Q: What does DFT (r2SCAN) give for La2Pt3Ge5 (#36)?
A: The magnetization M is 0.0 μB per atom.

Task: estimate the hybrid DFT (HSE06) result for Na2H2F3(HF2) (Cm).
Answer: magnetization M 0.0 μB per atom

Q: What does r2SCAN+rVV10 give for RaPtI6 (R-3)?
A: The magnetization M is 0.0 μB per atom.

Task: estimate the r2SCAN+U result for Ag6V2F9 (#15) (remark: the magnetic order is undecided).
Answer: magnetization M 0.2 μB per atom

Q: What does r2SCAN+U give for K2Co2O5 (#155)?
A: The magnetization M is 0.0 μB per atom.

Q: What does r2SCAN+rVV10 give for NaCrF3 perovskite?
A: The magnetization M is 0.0 μB per atom.

Task: estimate the r2SCAN+rVV10 result for Na3AgCu2O6 (#2).
Answer: magnetization M 0.0 μB per atom

Q: What does DFT (r2SCAN) give for CrGeVAsO8 (Imm2)?
A: The magnetization M is 0.0 μB per atom.

Q: What does DFT (r2SCAN) give for Sc3Ni4Si4 (#71)?
A: The magnetization M is 0.0 μB per atom.

Task: estimate the hybrid DFT (HSE06) result for TiO2 (titania) (#139).
Answer: magnetization M 0.0 μB per atom

Task: estimate the DFT (r2SCAN) result for Ta2O5 (tantalum(V) oxide) (#47).
Answer: magnetization M 0.0 μB per atom

Task: estimate the DFT (r2SCAN) result for FeGa2 (#69).
Answer: magnetization M 0.0 μB per atom